Computed values

rev-vdW-DF2 gives the reaction AlH3(N(CH3)3)* → AlH2(N(CH3)3)* + H* on Al/Rh-terminated RhAl(110) precovered with 11.9 F per nm² (supercell area of 1.01 nm²) (remark: the layer has a lower arrangement that the search missed; the saddle has no imaginary mode on a rigid slab; the surface itself rearranges; counts from the reactant's rearranged layer; may include a further rebuilding of the surface; the saddle is mainly another motion than the bond's breaking) an Al-H separation at the saddle point for the dissociating bond of 2.14 Å, a transition-state net Bader charge of the adsorbate of 1.04 e and a zero-point energy contribution to the forward activation barrier of -0.01 eV.

rev-vdW-DF2 gives the reaction AlH(N(CH3)3)* → Al(N(CH3)3)* + H* on Al-terminated D023-ZrAl3(110) an Al-H separation at the saddle point for the dissociating bond of 2.85 Å, a rigid-slab imaginary frequency at the first-order saddle point, given as a positive number of 50 cm-1, a transition-state net Bader charge of the adsorbate of -0.56 e and a zero-point energy contribution to the forward activation barrier of -0.03 eV.

rev-vdW-DF2 gives the AlH(CH3)Cl* → Al(CH3)Cl* + H* step on the (001) face of Al/Cu-terminated η2-CuAl, indexed with b < c < a an Al-H separation at the saddle point for the dissociating bond of 2.15 Å, a rigid-slab imaginary frequency at the first-order saddle point, given as a positive number of 313 cm-1 and a zero-point energy contribution to the forward activation barrier of -0.07 eV.

rev-vdW-DF2 predicts that AlH(CH3)2(ads) → Al(CH3)2(ads) + H(ads) on Al3Ti(110) (Al termination, I precoverage 6.4 nm⁻²) (supercell area of 1.4 nm²) (remark: the layer has a lower arrangement that the search missed; the barrier may be far too high, as the path may not begin at the reactant's lowest pose; counts from the reactant's rearranged layer; the top may be too high, as its layer is in a higher form than the reactant's) has an Al-H separation at the saddle point for the dissociating bond of 2.27 Å, a rigid-slab imaginary frequency at the first-order saddle point, given as a positive number of 66 cm-1, a transition-state net Bader charge of the adsorbate of 0.01 e and a zero-point energy contribution to the forward activation barrier of -0.06 eV.